First-principles data

We ran r2SCAN+rVV10 on a lone Ti adatom on pristine Si(100) (asymmetric dimers, p(2×2) periodicity) (before reaction with the surface) (remark: this method missed its lab check) and found that its adatom binding energy E<sub>b</sub>, free-atom reference (positive = bound) is 5.09 eV.
We ran r2SCAN+rVV10 on a single Cu adatom on fluorinated α-Al2O3(0001), with 15.3 bridging F per nm² (before reaction with the surface) (remark: this method missed its lab check) and found that its adatom binding energy E<sub>b</sub>, free-atom reference (positive = bound) is 0.14 eV.
We ran r2SCAN+rVV10 on a single Cu adatom on β-Si3N4(0001) with 6.0 Si-H and 6.0 NH per nm² (unreacted with the surface) (remark: this method missed its lab check) and found that its adatom binding energy E<sub>b</sub>, free-atom reference (positive = bound) is 0.89 eV.
When a single Rh adatom on bare α-MoO3(010) (unreacted with the surface) is calculated with rev-vdW-DF2 (remark: the same calculation in r2SCAN+rVV10 missed its lab check), the adatom binding energy E<sub>b</sub>, free-atom reference (positive = bound) is 3.76 eV.
When a Pt monomer on Ta(110) (before reaction with the surface) is calculated with GGA-PBEsol (remark: the same calculation in r2SCAN+rVV10 missed its lab check; the program warned about an electronic state), the adatom binding energy E<sub>b</sub>, free-atom reference (positive = bound) is 7.66 eV.
We ran r2SCAN+rVV10 on a single W adatom on TiN(111) with 1 ML of O occupying the sites of the next N layer (before reaction with the surface) (remark: this method missed its lab check; an idealized termination) and found that its adatom binding energy E<sub>b</sub>, free-atom reference (positive = bound) is 3.87 eV.
We ran r2SCAN+rVV10 on a single Rh adatom on bare rutile TiO2(110) (before reaction with the surface) (remark: this method missed its lab check; depends on the slab's thickness) and found that its adatom binding energy E<sub>b</sub>, free-atom reference (positive = bound) is 2.65 eV.
When an adsorbed Sb monomer on clean W<sub>2</sub>N(001) in the tetragonal β-Mo<sub>2</sub>N-type phase (before reaction with the surface) is calculated with RPBE (remark: the same calculation in r2SCAN+rVV10 missed its lab check; the surface is metastable, as it has a lower form), the adatom binding energy E<sub>b</sub>, free-atom reference (positive = bound) is 4.19 eV.
We ran HSE06+D3(BJ)//r2SCAN+rVV10 on a single Al adatom on a free monolayer of MoS2, with one top S in 16 missing (unreacted with the surface) (remark: the same calculation in r2SCAN+rVV10 missed its lab check) and found that its adatom binding energy E<sub>b</sub>, free-atom reference (positive = bound) is 3.43 eV.
When a single Pd adatom on Ru(0001), with a quarter layer of O in hcp hollows (2×2) (before reaction with the surface) is calculated with GGA-PBEsol (remark: the same calculation in r2SCAN+rVV10 missed its lab check), the adatom binding energy E<sub>b</sub>, free-atom reference (positive = bound) is 3.67 eV.
When a Cu monomer on Ir(111) (before reaction with the surface) is calculated with r2SCAN+rVV10 (remark: this method missed its lab check), the adatom binding energy E<sub>b</sub>, free-atom reference (positive = bound) is 3.66 eV.
When a single Sb adatom on monolayer WS2 (unreacted with the surface) is calculated with rev-vdW-DF2 (remark: the same calculation in r2SCAN+rVV10 missed its lab check), the adatom binding energy E<sub>b</sub>, free-atom reference (positive = bound) is 0.29 eV.